- MgV2Rh3 (No. 123): PET-OMat-S (machine-learned potential) shear modulus (Hill average) 70.48 GPa, Young's modulus (Hill average) 183.1 GPa, elastic constant C11 250.8 GPa, elastic constant C12 86.78 GPa, elastic constant C13 120.7 GPa, elastic constant C33 210.4 GPa